Simulation summary

Q: What does PBE give for PrPdSn [Pnma, #62]?
A: The energy of formation is -0.89 eV per atom.

Q: What does r2SCAN give for Fr5Zr2Br2F11 [I4/mmm, #139]?
A: The energy of formation is -3.33 eV per atom.